Calculated properties

hexagonal W6MoN7 (space group P-6m2); r2SCAN meta-GGA; formation enthalpy -0.20 eV/atom
tetragonal Pt5HgP (space group P4/mmm), Pt-site Ir (Ir_Pt) (12-fold site), 1/20 substitution; MACE-MPA-0 (machine-learned potential); substitution energy 1.15 eV